| compound | system | functional | remark | result |
|---|---|---|---|---|
| reaction MoO2Br2* + SiH3* → MoO2Br* + SiH3Br* on Mo/Si-terminated tetragonal MoSi2(110) | - | harmonic transition-state theory on rev-vdW-DF2 | this method missed its lab check on barriers; close to its periodic image, so may depend on the cell's size | lg(kf/s⁻¹) at 200 °C, site-normalised, unit coverages 6.3; lg(kf/s⁻¹) at 300 °C, site-normalised, unit coverages 7.6; lg(kf/s⁻¹) at 400 °C, site-normalised, unit coverages 8.5; log10 of the backward rate constant in site⁻¹ s⁻¹ at 300 °C and unit coverages 8.3 |
| amorphous SiO2 with an areal fluorine density of 4.1 atoms/nm² | etch step (*O)3SiF + CH3F(g) → (*O)2SiF2 + *OCH3 (CH3F breaking the Si-O back bond), Si site with initial bond lengths Si-F 1.56 Å and Si-O 1.61, 1.62, 1.64 Å, breaking the 1.61 Å bond, 1.45 nm² cell | r2SCAN+rVV10 | one patch of a glass that a learned potential made; one site of one small amorphous model; other bonds change too; the surface is metastable, as it has a lower form | zero-point vibrational energy (ZPVE) correction to the barrier height from the adsorbed state -0.05 eV; zero-point energy correction to the TS energy with respect to the isolated reactants -0.02 eV; ZPE correction to ΔE_rxn (product relative to separated reactants) 0.07 eV |
| reaction Ti(N(CH3)2)2Cl2* + H* → Ti(N(CH3)2)2Cl* + HCl* on Si-terminated C49-TiSi2(021) (axes a < c < b) | - | optB88-vdW//rev-vdW-DF2 | the same calculation in rev-vdW-DF2 missed its lab check | ΔE‡ from the separately adsorbed reactants 1.51 eV |
| periodically repeated stack of (100)-oriented TiO2 and SnO2 layers on a common anatase lattice | 3 and 1 cation planes in turn, stress-free, space group Pmma, the ideal anatase cell's axes | PBEsol | the same calculation in r2SCAN+rVV10 missed its lab check | soft-mode frequency along the a axis 123 cm-1; soft-mode frequency along the b axis 43 cm-1; wavenumber of the soft transverse optical phonon polarised along c 298 cm-1; soft-mode fraction of the ionic dielectric constant along a 0.55; b-axis soft-mode contribution normalized to the b-axis ionic dielectric constant 0.20; c-axis soft-mode contribution normalized to the c-axis ionic dielectric constant 0.47 |